magnesium and tungsten co-doped tetragonal-phase ZrO$_{2}$ (P42/nmc), at 3.12% and 3.12% of cation sites, respectively, zero pressure, one Zr$_{30}$MgWO$_{64}$ SQS / PBEsol (remark: not checked against measurements) / shortest pseudocubic lattice parameter 5.068 Å / intermediate pseudocubic lattice parameter 5.070 Å / longest pseudocubic lattice parameter 5.201 Å
F⁻-induced Si–O bond scission in the SiO$_{2}$ model cluster Si(OH)$_{3}$-OSiF$_{3}$ in water, associative pathway, 3 additional explicit waters, etchant concentration 1 mol/L / PBE0-D3(BJ)/SMD//B3LYP-D4 (remark: this method missed its lab check; the change with temperature is unreliable) / base-10 logarithm of the per-bond Eyring rate in s⁻¹ at 80 °C and an etchant concentration of 1 mol L⁻¹ 6.6
gas-phase dissociation Ru(C6H6)(C4H6)⁺ → Ru(C6H6)⁺ + 1,3-C4H6, ligand: butadiene / ωB97M-V//ωB97X-D3(BJ) (remark: not checked against measurements) / dissociation energy D_0 3.24 eV
wet-etch step in which aqueous HF$_{2}$⁻ and NH$_{4}$⁺ together break the Si-Ge bond of the SiGe model SiH$_{2}$(GeH$_{3}$)-GeH$_{3}$, with 3 extra water molecules treated explicitly, 1 mol L⁻¹ preassembled etchant, via an associative pathway / PBE0-D3(BJ)/SMD//B3LYP-D4 (remark: this method missed its lab check) / ΔG of the reactant complex vs. separated reactants (25 °C) 25.2 kJ mol⁻¹ / ΔG(separated reactants → TS1) for Si-F formation with 2 H transfers at 25 °C 76.2 kJ mol⁻¹ / G$_{rel}$ of the 1st intermediate (adduct, T = 25 °C, referenced to separated reactants) 61.7 kJ mol⁻¹ / G(INT2) − G(separated reactants) at 25 °C (bond broken, new group on the center) 87.3 kJ mol⁻¹ / G(Int3) − G(separated reactants) at 25 °C (Int3: bond cleaved, new group on the centre) 87.5 kJ mol⁻¹ / Gibbs free energy of the product complex relative to the separated reactants at 25 °C -26.6 kJ mol⁻¹
the reaction SiCl3* → SiCl2* + Cl* on Co(0001) / RPBE//rev-vdW-DF2 (remark: not checked against measurements) / reaction energy with each species adsorbed separately -0.51 eV
ZrAuGa [P$\bar{6}$m2, no. 187], structure optimized with r2SCAN / HSE06 / areal ballistic conductance for transport normal to the (0001) plane 0.160 ×10¹⁵ S/m² / areal ballistic conductance for transport normal to the (10$\bar{1}$0) plane 0.157 ×10¹⁵ S/m² / areal ballistic conductance for transport normal to the (11$\bar{2}$0) plane 0.159 ×10¹⁵ S/m² / areal ballistic conductance for transport normal to the (10$\bar{1}$1) plane 0.165 ×10¹⁵ S/m²
amorphous Si3N4 with 4.3 NH2 and 4.3 NH per nm², butyl(dimethylamino)dimethylsilane adsorbed, 2.33 nm² cell / r²SCAN+rVV10 (remark: not checked against measurements; one patch of a glass that a learned potential made; the slab has a lower form) / adsorption energy for molecular (undissociated) adsorption, negative if favourable -0.87 eV
alpha-quartz SiO$_{2}$ [P3$_{2}$21, no. 154], S$_\text{O}$–Mg$_\text{Si}$ complex, net charge -2 e / r2SCAN (remark: such values missed their lab check) / initial-state O 1s core-level binding energy shift relative to the pristine crystal for an atom 3.9 Å from the defect center -1.75 eV / initial-state O 1s core-level binding energy shift relative to the pristine crystal for an atom 4.0 Å from the defect center -1.40 eV
ion-pair production in the gas phase (e + AuCl(NH$_{3}$) → NH$_{3}$⁺ + AuCl⁻ + e) / ωB97M-V//ωB97X-D3(BJ) (remark: not checked against measurements) / E$_{th}$ (thermochemical, 0 K) 10.01 eV
Mo self-diffusion along the Σ19 (116)[1-10] symmetric tilt grain boundary in bcc Mo / RPBE (remark: the same calculation in r2SCAN missed its lab check; may depend on the cell's width) / Mo self-interstitial E$_{m}$ ∥ [33$\bar{1}$] 2.62 eV
the gas-phase ligand exchange MoCl4 + Si2H6 → MoHCl3 + SiH3SiH2Cl / ωB97M-V//ωB97X-D3(BJ) / quantum tunnelling correction factor at 100 °C from the Eckart model for the highest transition state 1 / quantum tunnelling correction factor at 200 °C from the Eckart model for the highest transition state 1 / quantum tunnelling correction factor at 300 °C from the Eckart model for the highest transition state 1 / quantum tunnelling correction factor at 400 °C from the Eckart model for the highest transition state 1
α-AlF$_{3}$(11$\bar{2}$0) surface, reaction Al* + 3 F* + HCl(g) → Al vacancy + AlF2Cl(g) + HF(g) at a top Al atom (originally bonded to 5 F), surface unit cell of 1.39 nm² / HSE06-D3(BJ)//r²SCAN+rVV10 (remark: r2SCAN+rVV10 missed its lab check on which materials etch) / ΔE$_{rxn}$ per atom removed (overall reaction) 4.06 eV
Cl substituting for Ni at the Σ5 (310)[001] symmetric tilt grain boundary in fluorite NiSi2, one solute atom per 0.92 nm² / PBEsol (remark: not checked against measurements; a lower, rearranged form isn't counted; the fracture surfaces are metastable; the cut leaves faces that lie above the crystal's plain ones) / Δ(2γ_int) per solute atom in the Rice-Wang model, solute at its most stable site on either fracture surface (negative = embrittling) -3.30 eV
surface reaction AlHCl$_{2}$_ads → AlHCl_ads + Cl_ads on single-crystal Ir(111) / optB88-vdW//rev-vdW-DF2 (remark: the same calculation in rev-vdW-DF2 missed its lab check; a bond is so stretched that an adsorbate may be little more than its pieces) / E$_{TS}$ − E$_{IS}$, with the adsorbed reactant as initial state 0.37 eV
isolated neutral B–Ba atom pair, lowest electronic state found, head-on collision, vs. center-of-mass energy / scalar-relativistic r²SCAN (remark: not checked against measurements) / r$_{min}$ at 1000 eV 0.4155 Å / r$_{min}$ at 3000 eV 0.2606 Å
unsupported 6-cation-layer HfO$_{2}$ (101) slab cleaved from the tetragonal P42/nmc phase, (a, b, c) = (3.6, 3.6, 5.2) Å for indexing, bare slab in a (1 × 2) simulation cell / r²SCAN on r²SCAN+rVV10 geometries (remark: not checked against measurements) / parent bulk phase energy with the monoclinic (P21/c) bulk set to zero 147.5 meV per cation
gas-phase reaction VO(OiPr)3 → VO(OiPr)2 + OiPr / ωB97M-V//PBE0-D3(BJ) (remark: not checked against measurements; unsure, as CCSD(T) disagrees) / bond strength as the dissociation enthalpy at T = 298 K 344.9 kJ mol⁻¹ / reaction free energy at 298 K and 1 bar 273 kJ mol⁻¹ / reaction free energy at 500 K and 1 bar 223 kJ mol⁻¹ / reaction free energy at 700 K and 1 bar 174 kJ mol⁻¹
amorphous indium gallium zinc oxide with an atomic ratio of In:Ga:Zn = 1:1:2, In atom (neighbours O at 2.11, 2.14, 2.21, 2.24, 2.31 and 2.40 Å; nearest metal Zn at 2.90 Å; 3.91 Å from the defect) at an O vacancy (charge +1; the missing O was bonded to 2 In and 2 Zn; nearest metals Zn at 2.0 Å, In at 2.1 Å, In at 2.3 Å, Zn at 2.4 Å and In at 3.2 Å) / r2SCAN (remark: not checked against measurements; a learned potential made the glass; this method's Ga and In couplings were 30 to 70% too small in two measured radicals; the isotropic part lacks core polarization; this form is never the stable one in HSE06) / isotropic hyperfine constant A$_{iso}$ of ¹¹⁵In 110 MHz / weakest principal hyperfine coupling to the indium-115 nucleus 109 MHz / ¹¹⁵In hyperfine coupling tensor principal component (intermediate in magnitude) 109 MHz / ¹¹⁵In hyperfine coupling tensor principal component (largest in magnitude) 112 MHz
gaseous GeF(OH), name: fluoro(hydroxo)germanium / ωB97X-D3(BJ) / Hirshfeld charge q(Ge) 0.45 e / Hirshfeld charge q(F) -0.28 e / Hirshfeld charge on the OH ligand -0.17 e
amorphous In-Ga-Zn oxide (In:Ga:Zn = 2:1:3), In atom (bonded to 5 O at 2.06 to 2.27 Å), defect-free, quenched sample 1 / LAK on r²SCAN geometries (remark: such values missed their lab check, which had only other elements; a learned potential made the glass) / ¹¹⁵In nuclear quadrupole coupling constant (C_Q) -231 MHz
amorphous indium gallium zinc oxide with an atomic ratio of In:Ga:Zn = 2:1:1, In atom (bonded to 5 O; 3.82 Å from the defect) at an O vacancy holding one H (charge +1; as H on metal; the missing O was bonded to 3 In and 1 Zn; nearest metals Zn at 1.9 Å, In at 2.2 Å, In at 2.4 Å, In at 2.6 Å and In at 3.5 Å) / LAK on r²SCAN geometries (remark: such values missed their lab check, which had only other elements; a learned potential made the glass) / ¹¹⁵In nuclear quadrupole coupling constant (C_Q) -178 MHz
atomic H adsorbed on bare cubic TaN(100), distorted, θ = 0.65 nm⁻² / RPBE (remark: the same calculation in r2SCAN+rVV10 missed its lab check; distant slab atoms move, so it may depend on the cell's size; the thin slab distorts; the surface is metastable, as it has a lower form) / adsorption energy (negative if bound) -2.64 eV / adsorption energy E$_{ads}$, with ½ E(H$_{2}$) as the adsorbate reference -0.35 eV
gas-phase dissociative electron attachment e⁻ + SiMe3(NMe2) → SiMe2(NMe2)⁻ + CH3 / CCSD(T)//ωB97X-D3(BJ) (remark: not checked against measurements) / E$_{th}$ (thermochemical, 0 K) 2.97 eV
hydroxylated bixbyite In$_{2}$O$_{3}$(111) (3.4 bridging OH nm⁻²), reaction O-ZnEt* + H2O → O-Zn(OH)* + C2H6 (co-reactant's ligand exchange; following O-H* + ZnEt2 → O-ZnEt* + C2H6; the grafted Zn is bonded to one O and one OH of the surface), surface cell area 1.78 nm² / ωB97M-V//r²SCAN+rVV10 (remark: r2SCAN+rVV10 missed its lab check on barriers) / activation energy with respect to the adsorbed reactant 1.38 eV / E$_{TS}$ − E(separated reactants) 0.35 eV / barrier for the back reaction of the adsorbed products 1.14 eV